First-principles data

Crystal & System & Functional & Remark & Shortest nonbonded distance from adsorbate F to surface Ni [Å] & Largest change in C-F bond length on adsorption [Å] & Largest change in C-H bond length on adsorption [Å] \\
\hline
CHF3 adsorbed on bare NiSi(010), in the setting Pnma, whose b is the shortest axis & coverage 0.89 per nm², intact & r²SCAN+rVV10 & the thin slab distorts; the surface is metastable, as it has a lower form & 2.73 & 0.012 & 0.001 \\